{"formula": "bare TiN(100) surface", "case": "MoOCl4 adsorbed on a full inhibitor layer of bis(dimethylamino)dimethylsilane (bound by SiMe2(NMe2)2 → SiC4H12N* + C2H6N*; 1.1 per nm²), in-plane cell area 1.78 nm²", "xc": "rev-vdW-DF2//r2SCAN+rVV10", "remark": "not checked against measurements", "molecular adsorption energy (negative if bound) [eV]": -4.72}
{"formula": "amorphous TiO2 with 4.1 OH per nm²", "case": "MoCl5 adsorbed on a full inhibitor layer of butylphosphonic acid (bound by BuPO3H2 + OH* → PC4H10O3* + H2O; 3.4 per nm²), 1.46 nm² cell", "xc": "rev-vdW-DF2//r2SCAN+rVV10", "remark": "not checked against measurements; one patch of a glass that a learned potential made", "molecular adsorption energy (negative if bound) [eV]": -0.69}
{"formula": "bare W(110) slab", "case": "tetrakis(dimethylamido)hafnium adsorbed on a full inhibitor layer of C6H6 (bound by C6H6 → C6H5* + ½ H2; 2.7 per nm²), in-plane cell area 1.48 nm²", "xc": "rev-vdW-DF2//r2SCAN+rVV10", "remark": "not checked against measurements", "molecular adsorption energy (negative if bound) [eV]": -0.79}
{"formula": "a-SiO2 (4.1 OH/nm²)", "case": "(cyclopentadienyl)trimethoxohafnium adsorbed on a full inhibitor layer of bis(dimethylamino)dimethylsilane (bound by SiMe2(NMe2)2 + H* → SiC4H12N* + C2H7N; 2.1 per nm²), less one molecule per cell,, in-plane cell area 1.45 nm²", "xc": "rev-vdW-DF2//r2SCAN+rVV10", "remark": "not checked against measurements; one patch of a glass that a learned potential made; the reference layer relaxed to a lower form; the slab has a lower form", "molecular adsorption energy (negative if bound) [eV]": -0.78}
{"formula": "amorphous Si3N4 with 4.3 NH2 and 4.3 NH per nm²", "case": "(2,4-dimethylpentadienyl)(ethylcyclopentadienyl)ruthenium adsorbed, 1.16 nm² cell", "xc": "rev-vdW-DF2//r2SCAN+rVV10", "remark": "not checked against measurements; one patch of a glass that a learned potential made; the slab has a lower form", "molecular adsorption energy (negative if bound) [eV]": -0.83}
{"formula": "bare Ru(0001) slab", "case": "tetrakis(dimethylamido)titanium adsorbed on a full inhibitor layer of acetylacetone (enol) (bound by Hacac → C5H7O2* + ½ H2; 2.5 per nm²), less one molecule per cell,, in-plane cell area 1.57 nm²", "xc": "rev-vdW-DF2//r2SCAN+rVV10", "remark": "not checked against measurements", "molecular adsorption energy (negative if bound) [eV]": -0.77}
{"formula": "a-HfO2 (6.7 OH/nm²)", "case": "butylamine adsorbed, in-plane cell area 1.19 nm²", "xc": "rev-vdW-DF2//r2SCAN+rVV10", "remark": "not checked against measurements; one patch of a glass that a learned potential made", "molecular adsorption energy (negative if bound) [eV]": -1.30}
{"formula": "bare Cu(111) slab", "case": "methoxo(methyl)bis(methylcyclopentadienyl)hafnium adsorbed on a full inhibitor layer of aniline (bound by aniline → C6H6N* + ½ H2; 5.4 per nm²), less one molecule per cell,, in-plane cell area 1.48 nm²", "xc": "rev-vdW-DF2//r2SCAN+rVV10", "remark": "not checked against measurements", "molecular adsorption energy (negative if bound) [eV]": -0.55}